[HSE06] AuNaRb₃ICl₂ in Pm, monoclinic, [100]–[010] shear strain: +1.5%: theoretical direct gap Eg,dir = 3.838 eV, strain energy = -0.005 meV/atom, tangential stress = 0.019 GPa
[TASK] zinc silicon nitride in R3m, rhombohedral: theoretical direct gap Eg,dir = 1.861 eV